DFT results

the gas-phase dissociative ionization e⁻ + YH(OEt)2 → Y(OEt)2 + H⁺ + 2 e⁻ was studied in ωB97M-V//ωB97X-D3(BJ) (remark: not checked against measurements), where its E$_{th}$ (thermochemical, 0 K) equals 16.48 eV.